Relaxed structures from a DFT study of Ag on Mg's site in MgO (Fm-3m)

They can include metastable forms, forms that only their symmetry keeps from distorting, and reference structures, such as a clean host or a free molecule. Many lattices were held, and may come from another functional. Learned potentials proposed many of the starting structures, and made any amorphous part.

A supercell with the defect (1 Ag, 79 Mg and 80 O atoms, charge +1, net moment 2 μB), relaxed in HSE06:
160
Lattice="4.2038 8.4076 -8.4076 8.4076 8.4076 4.2038 8.4076 -8.4076 4.2038" pbc="T T T"
Mg 4.203 6.277 -6.277
O 6.298 6.313 -6.314
Mg 6.333 8.408 -6.277
O 8.404 2.1 -4.205
Mg 10.481 2.131 -4.204
O 2.102 4.204 -4.204
Mg 4.203 4.199 -4.198
O 6.303 4.206 -4.205
Mg 8.402 4.209 -4.205
O 10.512 4.207 -4.205
O 4.203 6.307 -4.2
Mg 6.306 6.303 -4.199
O 8.405 6.307 -4.207
Mg 10.506 6.312 -4.205
O 6.302 8.408 -4.202
Mg 8.412 8.408 -4.201
O 10.508 8.408 -4.205
O 8.405 10.509 -4.207
Mg 10.506 10.504 -4.205
O 10.511 12.608 -4.205
Mg 6.306 0 -2.102
O 8.406 0 -2.106
Mg 10.481 0 -2.074
O 12.611 0 -2.058
O 2.093 2.095 -2.094
Mg 4.209 2.104 -2.102
O 6.306 2.102 -2.102
Mg 8.402 2.104 -2.101
O 10.518 2.095 -2.11
Mg 12.611 2.131 -2.074
O 14.705 2.094 -2.11
O 4.202 4.202 -2.099
Mg 6.306 4.204 -2.102
O 8.409 4.202 -2.105
Mg 10.507 4.21 -2.101
O 12.611 4.207 -2.104
Mg 14.714 4.21 -2.1
O 6.306 6.305 -2.102
Mg 8.408 6.301 -2.108
O 10.508 6.307 -2.103
Mg 12.61 6.312 -2.099
O 14.711 6.306 -2.101
Mg 16.81 6.304 -2.104
Mg 6.306 8.408 -2.102
O 8.407 8.408 -2.109
Mg 10.513 8.408 -2.108
O 12.61 8.408 -2.101
Mg 14.708 8.408 -2.106
O 16.813 8.407 -2.099
Mg 8.408 10.514 -2.108
O 10.508 10.509 -2.103
Mg 12.611 10.504 -2.099
O 14.712 10.509 -2.101
Mg 16.81 10.511 -2.104
Mg 10.507 12.605 -2.101
O 12.61 12.608 -2.104
Mg 14.714 12.605 -2.1
Mg 6.312 -2.106 0
O 8.411 -2.101 -0.003
Mg 10.508 -2.104 0.005
Ag 0 0 0
O 2.145 0 0
Mg 4.252 0 0.002
O 6.313 0 0
Mg 8.404 0 0.004
O 10.512 0 0.002
Mg 12.61 0 0.048
Mg 2.13 2.131 0
O 4.207 2.1 0.001
Mg 6.312 2.106 0
O 8.411 2.101 -0.003
Mg 10.508 2.104 0.006
O 12.61 2.1 0.003
Mg 14.714 2.104 0.005
Mg 4.21 4.209 0.001
O 6.308 4.205 0.001
Mg 8.409 4.198 -0.006
O 10.509 4.204 0
Mg 12.61 4.209 0.006
O 14.711 4.202 -0.002
Mg 16.809 4.199 -0.001
Mg 6.305 6.303 -0.005
O 8.408 6.307 -0.003
Mg 10.511 6.304 -0.005
O 12.608 6.307 0.003
Mg 14.707 6.302 0
O 16.812 6.307 -0.001
Mg 18.889 6.276 0
Mg 8.409 8.408 -0.048
O 10.506 8.408 -0.002
Mg 12.614 8.408 -0.004
O 14.706 8.408 0
Mg 16.767 8.408 -0.002
O 18.873 8.407 -0.001
Mg 10.511 10.511 -0.005
O 12.608 10.508 0.003
Mg 14.707 10.514 0
O 4.204 -4.204 2.102
Mg 6.305 -4.198 2.1
O 8.409 -4.201 2.104
Mg 10.512 -4.198 2.101
Mg 4.209 -2.104 2.104
O 6.307 -2.101 2.101
Mg 8.408 -2.096 2.099
O 10.51 -2.101 2.103
Mg 12.611 -2.106 2.108
O 4.206 0 2.099
Mg 6.311 0 2.106
O 8.409 0 2.101
Mg 10.505 0 2.108
O 12.612 0 2.109
Mg 4.21 2.104 2.104
O 6.307 2.101 2.101
Mg 8.409 2.096 2.099
O 10.51 2.101 2.103
Mg 12.611 2.106 2.108
O 14.713 2.102 2.102
O 4.204 4.204 2.102
Mg 6.304 4.198 2.1
O 8.408 4.2 2.104
Mg 10.512 4.198 2.101
O 12.61 4.206 2.105
Mg 14.713 4.204 2.102
O 16.817 4.206 2.099
O 6.314 6.313 2.11
Mg 8.408 6.276 2.074
O 10.501 6.313 2.11
Mg 12.616 6.303 2.101
O 14.713 6.306 2.102
Mg 16.81 6.303 2.102
O 18.925 6.313 2.094
O 8.408 8.408 2.058
Mg 10.538 8.408 2.074
O 12.613 8.408 2.106
O 8.407 -6.261 4.204
Mg 8.408 -4.154 4.204
O 10.507 -4.201 4.205
O 8.408 -2.094 4.204
Mg 10.513 -2.096 4.205
O 12.614 -2.101 4.207
Mg 8.408 0 4.204
O 10.511 0 4.205
Mg 12.607 0 4.201
O 14.717 0 4.202
O 8.408 2.095 4.204
Mg 10.513 2.096 4.205
O 12.614 2.101 4.207
Mg 14.713 2.104 4.199
O 16.816 2.1 4.201
Mg 8.407 4.155 4.204
O 10.507 4.2 4.205
Mg 12.617 4.199 4.205
O 14.716 4.202 4.205
Mg 16.816 4.209 4.198
O 8.408 6.261 4.204
Mg 10.538 6.277 4.204
O 12.614 6.308 4.205
Mg 14.686 0 6.277
O 14.721 2.094 6.314
Mg 16.816 2.131 6.277
